DFT results

According to r2SCAN meta-GGA, YLuN$_2$ [P$\bar{3}$m1, no. 164] (at 4 GPa) has a median energy of optical excitations of 3.879 eV.

According to HSE06 hybrid DFT, LiTiPtGa [F$\bar{4}$3m, no. 216] has a median energy of optical excitations of 3.318 eV.

According to SG4, ordered Hf$_{0.5}$Zr$_{0.5}$Si$_2$C$_3$ [Cm, no. 8] has a median energy of optical excitations of 4.267 eV.

At the DFT (PBEsol) level, ordered Cd$_{0.5}$Zn$_{0.5}$S$_{0.5}$Se$_{0.5}$ [P6$_3$mc, no. 186] (on the lattice of MgZnSSe) shows a median energy of optical excitations of 5.530 eV.